DFT results

| Formula | Space group | Method | Result |
|---|---|---|---|
| CoCaBaF7 | P2/c, No. 13 | r2SCAN+U | ΔH_f -3.44 eV/atom |
| PtAgIO6 | P-31c, No. 163 | r2SCAN + spin-orbit coupling | VB spin splitting 0.00 meV; spin-splitting coefficient α_VB 0.00 eV Å; conduction-band spin splitting 0.00 meV; spin-splitting parameter α of the conduction band 0.00 eV Å |